First-principles data

With PBE0-D3(BJ) on r²SCAN+rVV10 geometries, we obtain for the reaction Zr-O + H2O → Zr-OH + H-O of one molecule with one Zr-O bond in amorphous ZrSiO4 (at one 1.99 Å bond picked as typical, with the attacked Zr bonded to 8 O, and the leaving O to 1 Si and 1 Zr at an angle of 160° to the bond) (remark: a learned potential made the glass; the attacked bond doesn't fully break) a theoretical Γ-point band gap of the product supercell of 5.94 eV. With PBE0-D3(BJ) on r²SCAN+rVV10 geometries, we obtain for the reaction Si-Si + HCl → Si-Cl + H-Si of one molecule with one Si-Si bond in a-SiC:H (42 at.% H, Si₄₀C₄₄H₆₀) (at one 2.49 Å bond picked for a low product, with the attacked Si bonded to 1 H, 2 C and 1 Si, and the leaving Si to 3 C and 1 Si at angles of 98°, 107° and 135° to the bond) (remark: the glass is a bond-switching model) a theoretical zone-centre energy gap of the cell prior to the molecule's arrival of 4.47 eV, a theoretical E_g(Γ) of the cell in the reactant complex of 4.46 eV and a theoretical Γ-point band gap of the product supercell of 4.60 eV. With PBE0-D3(BJ) on r²SCAN+rVV10 geometries, we obtain for the reaction Mg-O + H2O → Mg-OH + H-O of one molecule with one Mg-O bond in MgAl₂O₄ in the amorphous state (attack at Mg in 5-fold O coordination, breaking a typical 2.2 Å bond to O, which has 2 Al and 2 Mg nearest neighbors and bond angles of 90°, 95° and 106° with that bond) (remark: a learned potential made the glass) a theoretical zone-centre energy gap of the cell prior to the molecule's arrival of 6.05 eV, a theoretical E_g(Γ) of the cell in the reactant complex of 6.17 eV, a theoretical transition-state band gap at Γ of 6.08 eV and a theoretical Γ-point band gap of the product supercell of 6.07 eV. With PBE0-D3(BJ) on r²SCAN+rVV10 geometries, we obtain for the reaction Ta-O + HF → Ta-F + H-O of one molecule with one Ta-O bond in Ta₂O₅ in the amorphous state (breaking one 2.01 Å bond, chosen for its low saddle-point energy, between an attacked Ta with 5 O ligands and a leaving O linking 3 Ta at 100° and 141° to the bond) (remark: a learned potential made the glass) a theoretical zone-centre energy gap of the cell prior to the molecule's arrival of 5.52 eV and a theoretical E_g(Γ) of the cell in the reactant complex of 5.55 eV.